Computed values

With r2SCAN+rVV10, we obtain for In2ZnTe2Se2 (#5) a bulk over shear modulus of 1.90, a longitudinal sound speed of 3.25 km/s, a transverse sound speed of 1.81 km/s, a mean sound speed of 2.01 km/s, a Debye temperature of 192 K and a minimum lattice thermal conductivity of 0.39 W/(m K).
With r2SCAN+U, we obtain for Mn3Fe3P4O16 (#4) a magnetisation of 0.038 T.